DFT-r2SCAN run on cubic RuAl [No. 221], freestanding 1.12-nm-thick (111)-oriented thin film, 13 atomic layers thick, Al-terminated top and bottom, top side covered with 6.5 ordered H adatoms per nm², current in the [10-1] direction at 300 K, site-projected within atomic spheres finished: share of the ballistic conductance (layer 12 from the top, Ru) = 16.2 %, share of the ballistic conductance (layer 13 from the top, Al) = 1.6 %
CCSD(T)//ωB97X-D3(BJ) run on electron-attachment-induced cleavage of vapor-phase MoCl3I into neutral MoCl3 and the atomic iodine anion (remark: not checked against measurements; some of this molecule's thresholds have a large triples correction) finished: thermochemical threshold energy at 0 K = -0.86 eV
optB88-vdW on rev-vdW-DF2 geometries run on bare Ru(0001), ordered monolayer of the phosphonic acid C12H11O3P (R-PO(OH)2 → RPO3H* + ½ H2, R = biphenyl-4-yl), 3.17 molecules per nm², 1 per cell (remark: not checked against measurements; noisy by about 0.05 eV) finished: work function of the uncoated surface = 5.32 eV
DFT-r2SCAN run on wurtzite ZnO, interstitial As atom (As_i) (remark: the spin is unsure; a lower state may be missing) finished: unpaired electrons (charge +3) = 0.0, unpaired electrons (charge +1) = 0.0, unpaired electrons (charge 0) = 1, local moment on the As atom (charge 0, in its PAW sphere) = 0.33 μB
r²SCAN-D4/SMD//B3LYP-D4 with no outer waters run on aqueous conversion of [ReO2(O2)(OH)(H2O)] (roughly octahedral, singlet, ligand bound by 2 O) to [ReO3(HO2)] (tetrahedral, singlet, ligand bound by 1 O, protonated at O), balanced by liquid water; ligand, in any protonation state: peroxide (remark: not checked against measurements) finished: standard Gibbs energy change at 25 °C = 0.5 kJ/mol
r²SCAN on r²SCAN+rVV10 geometries run on hydrogenated a-SiCN containing 39 atom % H (Si36N22C28H54 supercell), reaction Si-C + HCl → Si-Cl + H-C of one molecule with one Si-C bond, for cleavage of one typical 1.85 Å bond between the Si under attack (bound to 1 H, 1 N, 2 C) and the departing C (bound to 1 H, 3 Si, at 106°, 110° and 116° to that bond) (remark: not checked against measurements; the glass is a bond-switching model) finished: energy of the molecule beside the bond before it reacts (relative to the free gas and the empty glass) = 0.05 eV
optB88-vdW//rev-vdW-DF2 run on ZrAl3 [I4/mmm], (112) surface, outer planes as cut: Al2/Zr/Al/Al2 at depths of 0.0/0.6/0.7/1.3 Å, axes: 4.0 × 4.0 × 17.3 Å (remark: not checked against measurements) finished: surface energy (at mid-range chemical potentials) = 1.36 J/m2
DFT-r2SCAN run on Cl on the Si sublattice at the (131) twin in C54 TiSi2, coverage of 1.37 solute atoms per nm², with c the longest axis and a the shortest finished: shortest Cl-Ti distance = 2.44 Å, shortest Cl-Si distance = 2.75 Å, Bader charge of the Cl solute = -0.78 e, expansion normal to the boundary, relative to the clean one = 0.10 Å
DFT-r2SCAN run on amorphous oxide with a metal composition of In:Ga:Zn = 1:1:4, O atom (bonded to 1 In, 1 Ga and 1 Zn; 3.84 Å from the defect) at an O vacancy (charge 0; the missing O was bonded to 1 Ga and 2 Zn; nearest metals Ga at 1.5 Å, Zn at 1.7 Å, Zn at 1.7 Å, Zn at 3.4 Å and Zn at 3.4 Å) (remark: such values missed their lab check; a learned potential made the glass) finished: quadrupole coupling C_Q of ¹⁷O = 5.05 MHz, field-gradient asymmetry η = 0.41
r²SCAN+rVV10//rev-vdW-DF2 run on reaction Ir(CH2CHCHCH2)Cp(g) + 9 NH3(g) → Ir(s) + 9 HCN(g) + 29/2 H2(g) (remark: this method missed its lab check, putting depositions too far uphill) finished: electronic reaction energy = 19.62 eV, reaction free energy with each gas at 1 bar (200 °C) = 7.67 eV, reaction free energy with each gas at 1 bar (300 °C) = 5.87 eV, reaction free energy with each gas at 1 bar (400 °C) = 4.03 eV
DFT-HSE06 run on near-interface N_O after H addition in a stack of amorphous Al2O3 on (001)-oriented bixbyite In2O3, 2.5 Å past interface 1 into the bixbyite In2O3 (remark: one site in one model) finished: net spin moment (charge state 0) = 0.00 μB
rev-vdW-DF2 run on the reaction Rh(cyclo[CCHCHCHCH])(C2H4)2* → Rh(C2H4)2* + cyclo[CCHCHCHCH]* on Rh(211) (remark: this method missed its lab check; no saddle, and the path may rise further) finished: energy of the proposed path's top above the adsorbed reactant = 0.81 eV
DFT-r2SCAN run on tetragonal BaTiO3 [P4mm], Sb on Ba's site (remark: the perfect host is probably unstable at 0 K) finished: distance from the Sb atom to its nearest neighbour, O (charge +3) = 1.98 Å, displacement of the Sb atom from the lattice site (charge +3) = 0.95 Å, distance from the Sb atom to its nearest neighbour, O (charge +1) = 2.12 Å, displacement of the Sb atom from the lattice site (charge +1) = 0.74 Å
DFT-r2SCAN run on amorphous oxide of Ga and Zn in the atomic ratio 1:5, O vacancy (charge +1; the missing O was bonded to 1 Ga and 3 Zn; nearest metals Ga at 1.7 Å, Zn at 1.8 Å, Zn at 2.8 Å, Zn at 2.8 Å and Zn at 3.1 Å) (remark: not checked against measurements; a learned potential made the glass; this form is never the stable one in HSE06) finished: standard deviation of the whole ESR pattern from In, Ga and H hyperfine splittings = 54.3 mT, standard deviation of the whole ESR pattern from In, Ga and H hyperfine splittings (without the nucleus that adds most) = 0.4 mT, participation ratio of the spin (as a share of a cell of about 150 atoms) = 0.057
DFT-r2SCAN run on 4H-SiC, F on the C site next to a vacancy on the Si sublattice (F_C–V_Si), 4H polytype, charge -1, on the Si site with 4 C at 1.88 to 1.89 Å and the C site with 4 Si at 1.88 to 1.90 Å, atom: F with 3 Si at 1.91 to 2.36 Å, part of the defect finished: Bader charge of F (ground state) = -0.93 e
r²SCAN-D4//ωB97X-D3(BJ) run on gaseous MoCpCl(CO)⁺, doublet, cation of: carbonylchloro(cyclopentadienyl)molybdenum (remark: a ground state's spin is unsure) finished: electronic energy of the quartet relative to the doublet = 0.27 eV
r²SCAN-D4//ωB97X-D3(BJ) run on gaseous VS2, name: vanadium disulfide (remark: not checked against measurements; the double hybrid and the other functionals disagree) finished: vertical ionization energy = 8.64 eV
ωB97M-V//ωB97X-D3(BJ) run on gaseous MoCp2(NH2), name: amidobis(cyclopentadienyl)molybdenum finished: Mo 4d share of the extra electron's orbital in the relaxed anion = 79 %, C 2p share of the extra electron's orbital in the relaxed anion = 13 %, Mo 5s share of the extra electron's orbital in the relaxed anion = 4 %, root-mean-square radius of the extra electron's orbital in the relaxed anion = 1.6 Å
r²SCAN-D4//ωB97X-D3(BJ) run on gas-phase dissociative ionization e⁻ + Zr(OMe)2 → Zr(OMe)⁺ + OCH3 + 2 e⁻ (remark: not checked against measurements; a ground state's spin is unsure) finished: thermochemical threshold energy at 0 K = 10.63 eV
DFT-r2SCAN run on sapphire (Al2O3), interstitial Cl (Cl_i) diffusion, path: the lowest for long-range travel, charge +1 (remark: a rival form or path lies close; it may have changed its form; not checked against measurements) finished: migration barrier at +2% biaxial strain in the (001) plane = 1.870 eV
r²SCAN+rVV10 run on methylated a-SiO2 slab modeling SiOCH, bearing 2.8 Si-CH3 groups and 1.4 OH groups per nm², TiCl4 adsorbed, slab cell with a surface area of 1.45 nm² (remark: not checked against measurements; one patch of a glass that a learned potential made; the slab may have a lower form) finished: molecular adsorption energy (negative if bound) = -0.58 eV
HSE06 on r²SCAN geometries run on amorphous oxide of In and Ga in the atomic ratio 1:5, In atom (bonded to 5 O; to 6 O without the defect; 2.55 Å from the defect) at an O vacancy holding two H (charge +2; as one H on metal and a hydroxyl; the missing O was bonded to 1 In and 3 Ga; nearest metals Ga at 1.9 Å, Ga at 2.2 Å, Ga at 2.3 Å, In at 2.5 Å and Ga at 3.6 Å) (remark: such values missed their lab check, which had only other elements; a learned potential made the glass) finished: quadrupole coupling C_Q of ¹¹⁵In = -159 MHz
transition-state theory on PBE0-D3(BJ) run on gas-phase reaction AlEt2Cl + HF → AlEt2F + HCl (remark: not checked against measurements; the saddle lies below the separated products; the reactants first form a complex; the barrier from the reactants' complex may be much higher) finished: log10 of the rate per molecule in s⁻¹ under 100 Pa of the co-reactant (200 °C) = 6.8, log10 of the rate per molecule in s⁻¹ under 100 Pa of the co-reactant (300 °C) = 6.0, log10 of the rate per molecule in s⁻¹ under 100 Pa of the co-reactant (400 °C) = 5.5
LAK on r²SCAN geometries run on non-crystalline InGaZnO4, Zn atom (bonded to 5 O; 2.93 Å from the defect) at an O vacancy holding one H (charge -1; as H on metal; the missing O was bonded to 2 In and 1 Zn; nearest metals In at 2.0 Å, In at 2.1 Å, Zn at 2.4 Å, Ga at 2.8 Å and Ga at 2.9 Å) (remark: such values missed their lab check; a learned potential made the glass; metals trap two of the electrons, and in HSE06 such forms are almost never as stable as charge +1) finished: quadrupole coupling C_Q of ⁶⁷Zn = 24.9 MHz
DFT-PBEsol run on layered hexagonal (held flat) ZnO with Mg on 50% of the cation sites, clamped to the wurtzite phase's (0001) plane at -1% biaxial strain, one quasi-random Zn24Mg24O48 cell (remark: not checked against measurements) finished: energy relative to the wurtzite film = 228.5 meV per formula unit
binary-encounter-Bethe (BEB) theory on Hartree-Fock orbitals with an ωB97M-V threshold run on gaseous Hguan, name: N,N'-diisopropyl-N'',N''-dimethylguanidine (remark: not checked against measurements) finished: total electron-impact ionization cross section at 50 eV = 26.8 Å², total electron-impact ionization cross section at 70 eV = 28.8 Å², total electron-impact ionization cross section at 100 eV = 28.4 Å², total electron-impact ionization cross section at 200 eV = 22.8 Å², total electron-impact ionization cross section at 500 eV = 13.5 Å², total electron-impact ionization cross section at 1000 eV = 8.17 Å²
DFT-r2SCAN run on orthorhombic YSn2 [No. 63], DFT-r2SCAN optimised structure, c_0 < a_0 < b_0 finished: ballistic conductance per area (across the (111) plane) = 0.482 ×10¹⁵ S/m²
r²SCAN+rVV10 run on non-polar orthorhombic (Pbcn) Hf0.5Zr0.5O2 with Ge on 3.12% of the cation sites and uncompensated vacancies on 1.56% of the O sites, stress-free, one quasi-random Zr16Hf15GeO63 cell (remark: not checked against measurements) finished: computed band gap (counting any defect levels) = 3.00 eV
B2GP-PLYP-D3(BJ)//ωB97X-D3(BJ) run on the gas-phase dissociation Ru(PH3) → Ru + PH3 (remark: not checked against measurements; a species has a lower, rearranged form; an atom's spin-orbit lowering may be too small) finished: bond dissociation energy at 0 K = 1.24 eV
scalar-relativistic r²SCAN run on isolated neutral P–Cl diatomic system, spin treatment: unrestricted, state: lowest found finished: expectation value of S² (0.45 Å apart) = 1.00, expectation value of S² (0.5 Å apart) = 1.00, expectation value of S² (0.6 Å apart) = 1.00, expectation value of S² (0.7 Å apart) = 1.00, expectation value of S² (0.8 Å apart) = 2.03, expectation value of S² (0.9 Å apart) = 2.01
LAK on r²SCAN geometries run on amorphous oxide of In and Zn in the atomic ratio 1:1, Zn atom (bonded to 4 O at 1.96 to 2.06 Å), quenched, defect-free, sample ID 4 (remark: such values missed their lab check; a learned potential made the glass) finished: quadrupole coupling C_Q of ⁶⁷Zn = 35.4 MHz
scalar-relativistic ωB97M-V run on isolated neutral Pd–Lu diatomic system, collision: head-on, energy: CM frame, electronic state: lowest found (remark: not checked against measurements) finished: distance of closest approach (at 1 eV) = 1.833 Å, distance of closest approach (at 3 eV) = 1.753 Å, distance of closest approach (at 10 eV) = 1.600 Å, distance of closest approach (at 30 eV) = 1.405 Å, distance of closest approach (at 100 eV) = 1.161 Å, distance of closest approach (at 300 eV) = 0.939 Å